Crystal & Symmetry & System & Method & Result \\
\hline
SrCa7Ni4 & P1 & +3% biaxial strain in the (100) plane & DFT (r2SCAN) & density of states within about 0.4 eV of the Fermi energy 0.804 states/eV per atom; total energy per atom referenced to zero strain 6.845 meV atom⁻¹; half-trace of the in-plane stress tensor (compression negative) 1.114 GPa \\
GeIrSi & Pnma & - & WC & density of states within about 0.4 eV of the Fermi energy 0.356 states/eV per atom \\
Pt₃Se₇TeZr & P3m1 & at p = 1 GPa & rev-vdW-DF2 & density of states within about 0.4 eV of the Fermi energy 0.317 states/eV per atom \\
Fe-Ni-Al compound FeNi₂Al₃ & P4/mmm & - & WC & density of states within about 0.4 eV of the Fermi energy 0.577 states/eV per atom \\